DFT results

According to r2SCAN+rVV10, the band of the N-C stretch of CH2 bonded to C and N (mixed with the C-C stretch of CH3 bonded to C; wag of NH2 bonded to Hf and Si; the lower in wavenumber of 2 such; one mode per cell) at the reacting site after the step N-H* + Hf(NEtMe)4 → N-Hf(NEtMe)3* + HNEtMe on Si(100)-(2×1) with coadsorbed NH₂ and H (one pair per dimer, all NH₂ along one edge of the dimer row) (cell covering 1.2 square nanometres) (remark: not checked against measurements; the product may have lower forms) has an infrared intensity per cell for polarization perpendicular to the surface of 6.5 km/mol.
At the HISS level, amorphous indium tin zinc oxide (In:Sn:Zn = 4:1:1 in atomic ratio) with interstitial hydrogen (remark: a learned potential made the glass; not checked against measurements) shows a sample-to-sample standard deviation of the transition level ε(+1/-1) between the lowest-energy sites of the respective charge states, with only the hydride counted at q = -1 of 0.13 eV.
According to HSE06 on r2SCAN geometries, an O atom (bonded to 2 Ga and 1 Zn; to 2 Ga and 2 Zn without the defect; 2.47 Å from the defect) at an O vacancy (charge 0; the missing O was bonded to 1 Ga and 3 Zn; nearest metals Ga at 1.6 Å, Zn at 1.6 Å, Zn at 2.1 Å, Zn at 2.4 Å and Ga at 3.4 Å) in amorphous In-Ga-Zn oxide (In:Ga:Zn = 1:3:6) (remark: such values missed their lab check; a learned potential made the glass; the sign means little, as η is near 1) has a ¹⁷O quadrupole coupling constant (C_Q) of -3.50 MHz.
At the r2SCAN on r2SCAN+rVV10 geometries level, a surface S atom (bonded to Zn, and to Ti of the adsorbate; accepting 2 H bonds from S; 0.1 Å below the adsorbate-free surface's top heavy atom) beside the adsorbed product of the step S-H* + TiCl4 → S-TiCl3* + HCl on zinc-blende ZnS(110) at 1 ML H₂S (one per top Zn), a third of it split into SH and H (0.82 nm⁻² coverage) (remark: the surface is metastable, as it has a lower form; the product may have lower forms) shows a S Bader charge (ground state) of -0.88 e and a Bader charge of S with the core hole (hole charge included) of -0.55 e.
At the optB88-vdW//rev-vdW-DF2 level, SiH₃N(CH₃)₂(ads) → SiH₂N(CH₃)₂(ads) + H(ads) on MoSi₂(112) (tetragonal, Si termination, Mo precoverage 19.4 nm⁻²) (1.24 nm² of surface per periodic cell) (remark: the same calculation in rev-vdW-DF2 missed its lab check on clean surfaces' barriers; the surface itself rearranges; the layer rearranges into a lower form than its reference; an adsorbed state may be short-lived; it may split as it lands; the barrier may be far too high, as the top wasn't joined to the reactant; no saddle, as the path falls straight to the products; further bonds break past the saddle) shows an energy barrier of the proposed pathway from the adsorbed reactant of 0.55 eV.
According to DFT (r2SCAN), an extra Ir atom in densified amorphous SiO2 (charge +2, mean over cells' lowest sites) (remark: this method missed its lab check; the glass is a bond-switching model) has a first-neighbour distance of the Ir atom of 2.08 Å.
At the HSE06 (relaxed in HSE06) + transition-state theory with r2SCAN prefactors level, interstitial H in amorphous Ga2O3 (180-atom sample no. 6) (remark: a learned potential made the glass; the activation energy is too high, to judge by measurements) shows a log10 D0 (cm²/s), q = +1, 100–400 °C of -1.6.
At the TASK level, V_N near the Si₃N₄/GaN(11̄00) interface (in GaN, 1.6 Å from interface 2, bonded to 4 Ga atoms) (remark: one site in one model; not converged with the cell's size; the same calculation in HSE06 missed its lab check) shows a +3/+1 trap level above the GaN valence band edge of 0.30 eV.
According to r2SCAN+rVV10, a shorted metal-ferroelectric-metal structure of Pca2_1 Hf₀.₅Zr₀.₅O₂(001) with O-terminated RuO₂(100) as top and bottom electrodes (8 cation planes thick, ordered alloy, rutile RuO2 strained to fit the film, abrupt single-domain model, polarization counted from cubic fluorite, with 1/2 O added and 1/2 H added for each outermost cation at its top interface, polarized away from the top interface, at the interface that the polarization points away from) (remark: not checked against measurements; the film became distorted at an interface; the film reconstructed here) has a z(outermost O) − z(outermost cations) in the film (z pointing outward) of 1.51 Å.
According to harmonic transition-state theory on r2SCAN+rVV10//rev-vdW-DF2, the reaction CH3CO* → CH3* + CO* on Ir(100) (remark: the same calculation in rev-vdW-DF2 missed its lab check on barriers) has a base-10 logarithm of the forward reaction rate constant in s⁻¹ at 200 °C of 0.3, a base-10 logarithm of the forward reaction rate constant in s⁻¹ at 300 °C of 2.5, a base-10 logarithm of the forward reaction rate constant in s⁻¹ at 400 °C of 4.2 and a log10 of the site-normalized backward rate constant in s⁻¹ at unit coverages, 300 °C of -4.1.
At the HSE06+rVV10 on r2SCAN+rVV10 geometries level, one Ca atom on a free-standing pristine MoSe₂ monolayer with the trigonal prismatic 1H structure (remark: not checked against measurements; assumes that the spin changes freely) shows a penetration barrier through the sheet from the landing site of 3.66 eV.
According to HSE06-D3(BJ), the band of the bend of OH bonded to Si (mixed with the Si-O stretch of OH bonded to Si; motion of the slab's own bonds; the 3rd highest in wavenumber of 3 such; 3 modes per cell) on amorphous SiO₂ with a surface OH density of 4.1 nm⁻² (cell covering 1.5 square nanometres) (remark: such values missed their lab check in r2SCAN+rVV10; one small patch, and a learned potential made the glass; less sure, as it couples to atoms that were held) has an intensity-weighted mean harmonic frequency of 859 cm-1.
According to RPBE on r2SCAN geometries, one impact of a neutral 25 eV Kr atom on bare (1̄11)-oriented monoclinic HfO₂ surface (perpendicular impact, aimed 0.80 Å laterally from an O atom 1.2 Å beneath the top and 1.59 Å from a Hf atom 1.2 Å beneath the top, 0 K slab, at the instant of greatest force on the projectile) (remark: not checked against measurements; one trajectory, not a mean) has a P.E. w.r.t. the resting slab and a non-interacting projectile of 13.20 eV.
At the DFT (r2SCAN) level, As_In at the P core of the 90° Shockley partial dislocation in indium monophosphide (InP) (F4̄3m) (Burgers vector 1/6⟨112⟩, line along ⟨110⟩, glide plane (111), core structure: glide set, with the double-period reconstruction, one defect per 16.7 Å of line) (remark: this method missed its lab check in Si) shows an Eb to the dislocation (Eb > 0 attractive), EF − E_VBM = 0.49 eV of 1.01 eV and an Eb to the dislocation (Eb > 0 attractive), EF − E_VBM = 1.03 eV of 1.59 eV.
According to DFT (r2SCAN), an In atom (neighbours O at 2.11, 2.12, 2.13, 2.18, 2.19 and 2.36 Å; nearest metal Zn at 3.12 Å; 7.28 Å from the defect) at an O vacancy holding one H (charge 0; as H on metal; the missing O was bonded to 1 In, 1 Ga and 1 Zn; nearest metals Ga at 2.1 Å, Zn at 2.2 Å, In at 2.5 Å, Zn at 3.0 Å and Zn at 3.5 Å) in non-crystalline In–Ga–Zn oxide with [In]:[Ga]:[Zn] = 4:2:3 (remark: a learned potential made the glass; it may ionize in a larger cell; this form is never the stable one in HSE06) has a s-orbital spin population in the atom's PAW sphere of 0.002 electrons, a l = 1 projected spin population in the atom's PAW augmentation sphere of 0.001 electrons and an on-site d spin population (PAW sphere) of 0.000 electrons.
According to transition-state theory on rev-vdW-DF2 with r2SCAN+rVV10's prefactor, a single P adatom on bare AlN(10-10) (remark: the same calculation in r2SCAN+rVV10 missed its lab check on barriers) has a k_hop,2 per path, second-easiest direction (T = 25 °C) of 4e-22 s⁻¹, a k_hop,2 per path, second-easiest direction (T = 100 °C) of 3.8e-15 s⁻¹, a k_hop,2 per path, second-easiest direction (T = 250 °C) of 3.5e-07 s⁻¹ and a k_hop,2 per path, second-easiest direction (T = 400 °C) of 0.0091 s⁻¹.